r2SCAN+D3(BJ) gives P substituting for S in 2H-NbS2 [P63/mmc] (25% P) a N(E) within ~0.4 eV of EF of 0.483 states/eV per atom.
SevenNet-0+D3(BJ) (machine-learned potential) predicts that Na4AlGaF10 [C2/m, no. 12] has a ΔHf of -2.99 eV atom⁻¹.
r²SCAN predicts that a mitrofanovite Pt3Te4(11-20) slab (10.0 Å thin film) has a N(E) within ~0.2 eV of EF of 0.459 states/eV per atom.
r²SCAN predicts that Mg substituting for Ti (Mg_Ti) in ilmenite-type NiTiO3 (on 1 of 8 sublattice sites) has a total spin moment per cell of 14 μB and a maximum site-projected spin moment of 1.632 μB.
GGA-PBEsol predicts that a La5GaSe4(100) slab [I4/m, no. 87] (19.2 Å thin film) has a work function φ of 2.66 eV.
HSE06 gives MgScIrNi [F-43m] (remark: doubtful: it includes the strain energy of another functional's geometry) a ΔHf of -0.64 eV atom⁻¹.
r2SCAN+D3(BJ) gives BaBi2O4 [C2/m, no. 12] a computed E_gap of 3.03 eV.
GGA-PBEsol predicts that a neutral In-on-Ti antisite (In_Ti) (next to 4 In and 4 Ti) in Ti3In [Fm-3m, no. 225] (32-atom host supercell) (remark: doubtful) has a total spin moment per cell of 13.7 μB.
GGA-PBEsol predicts that the neutral Nb vacancy (V_Nb) (site 3 of 3) in TaNb2C3 [C2/m, no. 12] (36-atom cell, chemical potentials of the pure elements) has a formation energy of 4.72 eV.
optB88-vdW predicts that Cd substituting for Mg in Mg2YPd5 [I4/mmm] (1 in 8) (remark: doubtful: it includes the strain energy of another functional's geometry) has an energy of substitution of 0.67 eV.
PET-MAD-S 1.6 (machine-learned potential) gives RbInPo [Cmcm, no. 63] a frequency of the lowest Γ-point optical mode (negative values denote imaginary frequencies) of 31.01 cm-1.
HSE06 gives the (010) surface of Cd2HgSeTe2 [Cmc21] (11.7 Å film) an ionization energy of 5.78 eV.
HSE06 gives a CaNiIn2(001) slab [Cmcm, no. 63] (11.3 Å thin film) a N(E) within ~0.2 eV of EF of 0.530 states/eV per atom.
GGA-PBEsol gives BaGaAlTe4 [P4/nbm, no. 125] (remark: doubtful) a static relative permittivity of 12.0.
OFR2 gives a NiCu4(110) slab [I4/m, no. 87] (4.0 Å thin film) (remark: doubtful: it includes the strain energy of another functional's geometry) a surface energy per unit area of 1.98 J m⁻².
mBEEF gives a neutral P interstitial in Ni12P5 [P-1] (34-atom cell) a N(E) within ~0.4 eV of EF of 0.517 states/eV per atom.